{"compound": "W(110)/amorphous SiO2/W(110) with an excess of 1.8 O atoms nm⁻²", "system": "mean line of the regular W atoms inside the electrode in a stack", "method": "PBEsol on r2SCAN geometries", "remark": "one small model of the interface; the stack has a lower, rebuilt form", "std. dev. over atoms of the initial-state W 4f BE shift [eV]": 0.02}
{"compound": "amorphous HfO2 on monolayer WSe2", "system": "mean line of the regular W atoms inside the monolayer WSe2 in a stack", "method": "PBEsol on HSE06+D3(BJ) geometries", "remark": "one small model of the interface", "std. dev. over atoms of the initial-state W 4f BE shift [eV]": 0.06}
{"compound": "monoclinic HfO2(010) between W(110) electrodes", "system": "mean line of the regular W atoms inside the electrode in a stack", "method": "PBEsol on r2SCAN geometries", "remark": "one small model of the interface", "std. dev. over atoms of the initial-state W 4f BE shift [eV]": 0.02}